DFT results

Compound & Case & Theory & Remark & log10 of the rate coefficient for molecular desorption in s⁻¹ at 150 °C & log10 of the rate coefficient for molecular desorption in s⁻¹ at 250 °C \\
\hline
amorphous HfO$_2$ surface bearing 6.7 OH groups per nm² & HfI4 adsorbed on a full inhibitor layer of trimethoxy(propyl)silane (bound by Si(nPr)(OMe)3 + H* → SiC5H13O2* + CH4O; 2.5 per nm²), 1.19 nm² cell & transition-state theory on ωB97M-V//r2SCAN+rVV10 & not checked against measurements; one patch of a glass that a learned potential made; with estimated vibrations & 11.3 & 12.5 \\